Simulation summary

ScFeGe (P-62m), -0.8% uniaxial strain along [0001] by DFT (PBE) → average transverse strain 0.243 %
α-Cr2O3, -0.75% strain applied along the [0001] axis by DFT (PBEsol) → average transverse strain 0.320 %
Heusler AuCuZn2, -1% strain applied along the [111] axis by DFT (PBE) (remark: doubtful) → average transverse strain 0.367 %
LaYO3 (P3m1, trigonal), +1.2% strain applied along the [1-100] axis by DFT (PBE) → average transverse strain -0.526 %
HfSiTe (P4/nmm), +3% uniaxial strain along [110] by PBE+D3(BJ) → average transverse strain -1.951 %
GeSi3 (P3m1), -0.8% uniaxial strain along [0001] by DFT (PBE) → average transverse strain 0.111 %
ZrNbCN (P4/mmm), -1.5% uniaxial strain along [001] by DFT (PBEsol) → average transverse strain 0.222 %
HfZnO3 (R32), +1.5% uniaxial strain along [0001] by DFT (PBEsol) → average transverse strain -0.394 %
AlInGa2As4 (P-4m2), -1.5% uniaxial strain along [110] by DFT (PBEsol) → average transverse strain 0.511 %
Ruddlesden–Popper Sr3Ru2O7 (I4/mmm, tetragonal), -2.4% strain applied along the [001] axis by DFT (PBEsol) → average transverse strain 0.792 %
In2Ga4As5Sb (P3m1, trigonal), -1% strain applied along the [11-20] axis by DFT (r2SCAN) → average transverse strain 0.236 %
BaHgO2 (R-3m), +0.8% uniaxial strain along [1-100] by DFT (PBE) → average transverse strain -0.210 %
SnSi4Ge5 (I-4, tetragonal), +0.5% strain applied along the [001] axis by DFT (r2SCAN) → average transverse strain -0.133 %
Ge3Si3N8 (P-6, hexagonal), +1% strain applied along the [0001] axis by DFT (PBE) → average transverse strain -0.196 %
BaCrSb2 (I4/mmm, tetragonal), -0.75% strain applied along the [001] axis by DFT (PBE) → average transverse strain 0.295 %
Cu2FeSSe2 (P3m1, trigonal), +2% strain applied along the [11-20] axis by DFT (PBEsol) → average transverse strain -0.860 %
InAlO3 (R32, rhombohedral), +2.25% strain applied along the [0001] axis by DFT (PBEsol) → average transverse strain -0.507 %
Na2MgSn (P63/mmc), +1% uniaxial strain along [0001] by DFT (PBEsol) → average transverse strain -0.074 %
NbWSe3Te (P3m1), +1% uniaxial strain along [1-100] by r2SCAN+D3(BJ) → average transverse strain -0.198 %
wurtzite SiGe, -2% strain applied along the [1-100] axis by DFT (PBE) → average transverse strain 0.353 %
In2GaAlN4 (P3m1, trigonal), -1.2% strain applied along the [0001] axis by DFT (PBEsol) → average transverse strain 0.331 %
ZrVTe8 (P422, tetragonal), -0.5% strain applied along the [110] axis by DFT (PBEsol) → average transverse strain 0.107 %
InGa3O6 (R3), +0.75% uniaxial strain along [0001] by DFT (PBEsol) → average transverse strain -0.176 %
ZrSSe (P3m1, trigonal), +2.4% strain applied along the [11-20] axis by PBE+D3(BJ) → average transverse strain -0.456 %